We ran PBEsol on the (0001) α-quartz beryllium fluoride surface (P3121, no. 152) (8.7 Å film) and found that its surface energy is 0.9 J/m2.
We ran vdW-DF-cx on the (010) tantalum pentoxide surface (Cmmm, no. 65) (13.0 Å film) and found that its ionization potential is 5.5 eV.
We ran r2SCAN on the neutral point defect V_O in hafnium oxide (P42/nmc, no. 137) (24-atom cell, O-rich) and found that its formation energy is 6.7 eV.
When the neutral point defect V_N (site 4 of 6) in GaAlN2 (P3m1, no. 156) (48-atom cell) is calculated with PBE (remark: doubtful), the net spin moment of the cell is 0.188 μB and the largest spin moment on one atom is 0.026 μB.
We ran WC on the (001) surface of rock-salt ZrN (Fm-3m) (11.4 Å film) and found that its density of states within about 0.2 eV of the Fermi level is 0.339 states/eV per atom.
When the (11-20) Ge3C surface (P63mc, no. 186) (7.3 Å film) is calculated with PBEsol (remark: doubtful: it includes the strain energy of another functional's geometry), the surface energy is 0.7 J/m2.
We ran PBE0@PBE on the (11-20) InAl2P2As surface (P3m1, no. 156) (8.0 Å film) and found that its electron affinity is 3.6 eV.
We ran r2SCAN on the (110) tetragonal silver gallium sulfide surface (10.0 Å film) and found that its electron affinity is 4.1 eV.
When the point defect C_B in FeCoB (Ima2, no. 46) (25% C) is calculated with WC, the density of states within about 0.4 eV of the Fermi level is 0.862 states/eV per atom, the spin polarisation near the Fermi level is -32.56 %, the net spin moment of the cell is 11.01 μB and the largest spin moment on one atom is 1.868 μB.
When the point defect N_O in titanium dioxide (anatase) (under +2.4% of biaxial strain in the (001) plane, 12.5% N) is calculated with PBE, the lattice constant a is 3.894 Å, the lattice constant c is 9.459 Å, the mean distance from the doped site to its 3 nearest neighbours is 2.021 Å and the change in volume per atom is 0.733 %.
When hexagonal FeSe (P63/mmc) is calculated with PBE, the lattice constant a is 3.838 Å, the lattice constant c is 5.035 Å, the density is 6.971 g/cm³, the mean distance to the nearest neighbour is 2.533 Å and the shortest distance between two atoms is 2.517 Å. When it is measured, a = 3.632, c = 5.91 Å (B8_1) and the density is 6.7 g/cm³ (hexagonal, 298 K).
When the neutral point defect Ga_Se in a sheet of gallium selenide (36-atom cell) is calculated with PBE (remark: doubtful), the net spin moment of the cell is 1 μB.
When HfMoCN (P3m1, no. 156) is calculated with r2SCAN, the density of states within about 0.4 eV of the Fermi level is 0.366 states/eV per atom.
When the (010) pyrite-type palladium diselenide surface (9.4 Å film) is calculated with PBE, the density of states within about 0.2 eV of the Fermi level is 0.418 states/eV per atom.
We ran PBE+D3(BJ) on Sr2H2ClBr (P4mm) and found that its calculated widest gap near the Fermi level is 4.396 eV and its calculated gap between filled and empty levels is 4.396 eV.
When B2 AlNi (Pm-3m) is calculated with AM05, the density of states within about 0.4 eV of the Fermi level is 0.444 states/eV per atom.
When In3GaO6 (R3, no. 146) is calculated with SevenNet-0 (machine-learned potential), the volume is 12 Å³/atom.
When the (110) chalcopyrite silver aluminum sulfide surface (I-42d, no. 122) (6.0 Å film) is calculated with HSE06, the ionization potential is 6.8 eV.
When a neutral N vacancy (next to 3 Sc and 3 Y) in YScN2 (P-1) (24-atom cell, from the pure elements) is calculated with LDA, the formation energy is 3.9 eV.
When a slab model of the (10-10) surface of cadmium selenide (about 11 Å thick, with S for the outermost Se) is calculated with HSE03, the calculated smallest direct gap is 2.103 eV.
We ran r2SCAN on the neutral point defect V_Ag in silver subfluoride (Ag2F) (27-atom cell) and found that its mean outward shift of the defect site's first shell of neighbours is 0.059 Å and its largest shift of a host atom is 0.075 Å.
When a neutral O vacancy (site 1 of 6) in α-Bi2SeO5 (Aem2) (32-atom cell) is calculated with r2SCAN, the calculated widest gap near the Fermi level is 1.823 eV and the calculated gap between filled and empty levels is 1.823 eV.
When the point defect Sb_Si (site 2 of 2) in GeSi2N4 (Cc, no. 9) (1 in 8) is calculated with HSE06, the calculated widest gap near the Fermi level is 1.573 eV, the calculated gap between filled and empty levels is 0.733 eV and the largest spin moment on one atom is 0.185 μB.
When the (101) dinickel boride surface (I4/mcm, no. 140) (6.5 Å film) is calculated with PBE, the mean distance to the nearest neighbour is 2.023 Å, the distance between the film's outermost nuclei is 5.247 Å and the shortest distance between two atoms is 1.954 Å.
When InGaAlN3 (P21, no. 4) is calculated with PBEsol, the density is 5.738 g/cm³, the mean distance to the nearest neighbour is 1.944 Å, the lattice constant a is 5.662 Å, the lattice constant b is 5.274 Å, the lattice constant c is 5.667 Å and the β of the conventional cell is 119.9 °.
When the (001) surface of FeB-type YNi (Pnma) (8.1 Å film) is calculated with PBE, the density of states within about 0.2 eV of the Fermi level is 0.727 states/eV per atom.
When the (11-20) SnSi3C4 surface (P3m1, no. 156) (8.0 Å film) is calculated with PET-MAD-S 1.6 (machine-learned potential), the surface energy is 2.2 J/m2.
When a two-dimensional (2D) nanosheet of orthorhombic antimony selenide (1 layer) is calculated with PBEsol+D3 (remark: doubtful), the hole mass (harmonic mean over directions) is 0.688 m_e.
We ran MACE-MPA-0 (machine-learned potential) on the neutral point defect V_O in K2TaNbO6 (Fm-3m, no. 225) (30-atom cell, from the pure elements) and found that its formation energy is 5.0 eV.
When Sn4S5Se3 (Pm) is calculated with PBE+D3(BJ), the lattice constant a is 6.458 Å, the lattice constant b is 3.732 Å, the lattice constant c is 11.80 Å, the density is 5.091 g/cm³, the mean distance to the nearest neighbour is 2.624 Å and the β of the conventional cell is 90.02 °.
We ran rev-vdW-DF2 on a sheet of Sn2Ge6S3Se5 (Pm) (1 layer) and found that its electron affinity is 3.8 eV.
When the neutral point defect V_Se in NaCl-type tin selenide (32-atom cell) is calculated with HSE06 (remark: doubtful: the step to a band edge, which was taken from another method's bands, may not hold here), the calculated gap between filled and empty levels is 0.000 eV.